CsRbKIrBr6 (F-43m, no. 216)
functional: rev-vdW-DF2
remark: doubtful: the cell and its end members may not have kept one structure
energy of mixing ΔE_mix (reference states: Cs2KIrBr6 and Rb2KIrBr6, both in space group Fm-3m): 0.578 meV per atom